Task: estimate the r²SCAN result for ordered Ba₂PI₀.₅Br₀.₅ (P2/m, no. 10).
Answer: formation energy -1.83 eV per atom

Q: What does r²SCAN give for Al₂CaSeTe₃ (P1, no. 1) (remark: doubtful: the cells may differ in a second way, such as a distortion that only some of them made, so their differences needn't come from the stated change)?
A: The computed smallest direct gap is 3.107 eV.

Q: What does HSE06 give for YRhBC (P4/nmm)?
A: The computed band gap is 0.00 eV.

Task: estimate the PBEsol result for Mo2GeSi3 (P4/mmm).
Answer: elastic constant C33 482.9 GPa, elastic constant C44 193.3 GPa, Poisson's ratio (Hill average) 0.169, longitudinal speed of sound in a polycrystal 7.948 km/s, transverse speed of sound in a polycrystal 5.017 km/s and elastic Debye temperature 687.7 K

Task: estimate the HSE06 result for Nb2WO8 (Cm).
Answer: computed smallest direct gap 3.606 eV

Task: estimate the rSCAN result for AlB2-type ZrB2 (P6/mmm).
Answer: density of states within about 0.2 eV of the Fermi level 0.102 states/eV per atom

Q: What does PBEsol give for IrMoNiZn (I-4m2, no. 119)?
A: The lowest optical phonon at the zone centre (negative if imaginary) is 133.3 cm⁻¹, the resistivity from phonons at 300 K (in the basal plane) is 24.60 μΩ cm, the resistivity from phonons at 300 K (along c) is 56.06 μΩ cm, the electron-phonon coupling constant λ is 0.387 and the electrons' mean free path at 300 K is 4.180 nm.

Task: estimate the PET-OMAD-S (machine-learned potential) result for ordered Ga₀.₆₂₅Al₀.₃₇₅N (P3m1, no. 156).
Answer: formation energy -0.94 eV per atom

Q: What does PBEsol+DMFT give for N₄NbZr₃ (Pmm2, no. 25)?
A: The largest lasting moment of a d shell in the paramagnet is 0.082 μB, the largest instantaneous moment of a d shell is 1.590 μB and the mass enhancement of the quasiparticles is 1.028.

Task: estimate the HSE06 result for IrNiW₂ (Pmm2, no. 25) (under uniaxial strain of +3% in the [100] direction) (remark: without LO-TO splitting).
Answer: highest zone-center phonon frequency 229 cm⁻¹

Q: What does r²SCAN give for beta-tellurium trioxide (-4.5% equibiaxial strain in (11-20), other strain components zero)?
A: The mean distance to the nearest neighbour is 1.885 Å, the shortest distance from O to its first shell of neighbours is 1.877 Å and the longest distance from O to its first shell of neighbours is 1.905 Å.

Task: estimate the HSE06+D3 result for BrCl₂Tl (Cm, no. 8) (4.5 GPa).
Answer: lowest optical phonon at the zone centre (negative if imaginary) 32.34 cm⁻¹